Simulation summary

## Pb3Pt/amorphous HfO2
r2SCAN with HSE06 band edges results
remark: a learned potential made the glass; doubtful
hole Schottky barrier: 3.669 eV

## GaN–amorphous Zr0.6Hf0.4O1.22N0.52 interface
r2SCAN results
remark: a learned potential made the glass
density ρ of the insulating film: 7.056 g cm⁻³
optical permittivity of the dielectric: 5.523

## hexagonal Ti(0001) on top of orthorhombic CuSbS2(001)
r2SCAN+rVV10 results
remark: this method failed a lab check: work of separation
work per unit area to separate the interface into two free surfaces: 3.44 J/m^2

## largely disordered Ni3La/amorphous ZrO2, interfacial oxygen 7 nm⁻²
r2SCAN results
remark: a learned potential made the glass
vacuum work function of the separated metal slab: 3.028 eV

## monoclinic CoGe(110) on trigonal InSiTe3(0001)
r2SCAN+rVV10 with HSE06 band edges results
remark: this method failed a lab check: a barrier's change between two metals on one substrate
electron Schottky barrier: 0.05 eV
hole Schottky barrier: 0.83 eV

## Mg in place of Ga at the interface of Pt(001) on GaAs(001), 1.56×10¹⁴ per cm²
HSE06 results
remark: an idealized interface; the same calculation in r2SCAN failed its lab check on Si and Ge
energy change on moving the impurity from the main interface site to the Ga site in the bulk of GaAs: 0.74 eV
relative energy ΔE at the substitutional Ga site in the third atomic layer of GaAs (main interface site taken as zero): 0.00 eV

## P-6m2 NbN(10-10) on Pmc21 AlInN2(010) [wurtzite (10-10)]
r2SCAN+rVV10 results
remark: this method failed a lab check: work of separation
work per unit area to separate the interface into two free surfaces: 1.63 J/m^2

## Be3Sn on amorphous HfO2
r2SCAN with HSE06 band edges results
remark: a learned potential made the glass; doubtful
hole Schottky barrier: 4.412 eV

## cubic ZrO2(111) (distorted by relaxation) on top of hexagonal Ru(0001)
r2SCAN+rVV10 results
remark: it rests on a soft mode; an idealized interface; this method failed its lab check
relaxed-ion A/C of the interface: -0.4 m²/F
ΔEOT (relaxed ions): -0.1 Å

## P21/m Ta2Se3(10-1) on Pm-3m CsHgF3(100)
r2SCAN+rVV10 results
shortest distance across the interface: 2.04 Å
dipole potential step across the interface: -0.22 eV

## Bi_Ge or Bi_Si substitutional defect at the NiSi0.5Ge0.5(10-1)/Si0.5Ge0.5(111) interface, 1.88 × 10¹⁴ atoms per square centimeter
r2SCAN results
remark: an idealized interface; this method failed its lab check
Schottky barrier height for electrons: 0.30 eV
barrier height for hole injection from the contact: 0.30 eV

## hexagonal Pt2B(0001) on top of monoclinic YNbO4(010)
r2SCAN+rVV10 results
shortest distance across the interface: 2.19 Å
dipole potential step across the interface: 1.01 eV

## Pd(001)/graphite-type C(0001) stack
r2SCAN+rVV10 results
interface spacing: 2.36 Å

## MoS2 on HfSeS
r2SCAN+rVV10 results
Eb: 15.59 meV/Å^2
interlayer separation: 3.384 Å
interlayer dipole step: -0.002 eV

## tetragonal TiAlN2(001) [rock salt (100)] on top of tetragonal Ba2ZrO4(001)
r2SCAN+rVV10 results
remark: this method failed a lab check: work of separation
work per unit area to separate the interface into two free surfaces: 1.49 J/m^2

## crystalline RhW/amorphous Al2O3, interfacial oxygen 2 nm⁻²
r2SCAN results
remark: a learned potential made the glass; this method failed its lab check
EWF: 4.689 eV

## Pm-3m HoHg(100) on Fm-3m LaN(100)
r2SCAN+rVV10 results
shortest distance across the interface: 2.19 Å
dipole potential step across the interface: 1.08 eV

## ZrGe2/GaAs(110)
r2SCAN results
interfacial energy per unit area (γ_int): 0.62 J/m^2

## YPd3/AlGaN2(000-1)
r2SCAN with HSE06 band edges results
remark: this method failed its lab check
electron Schottky barrier: 2.11 eV
hole Schottky barrier: 2.08 eV

## Pnma LaYO3(100) on Pm-3m Ca3PN(110)
r2SCAN+rVV10 with HSE06 band edges results
valence band step from Ca3PN to LaYO3: -3.59 eV
conduction band step from Ca3PN to LaYO3: 1.15 eV

## 4H-SiC–amorphous Al0.8Be0.2O1.4 interface
dielectric-dependent PBE0 results
remark: a learned potential made the glass
calculated gate dielectric bandgap: 7.332 eV

## Pd(111)/baddeleyite-type HfO2(−111) stack
r2SCAN+rVV10 results
interface spacing: 1.65 Å

## crystalline NiPt/amorphous Al2O3
r2SCAN results
remark: a learned potential made the glass
vacuum work function of the separated metal slab: 5.154 eV
rigid work of separation: 1.100 J/m^2

## orthorhombic Ba2ZnAs2(010) deposited on half-Heusler HoAuSn(100)
r2SCAN+rVV10 with HSE06 band edges results
remark: 4f levels left out
valence band step from HoAuSn to Ba2ZnAs2: -0.99 eV
conduction band step from HoAuSn to Ba2ZnAs2: 0.09 eV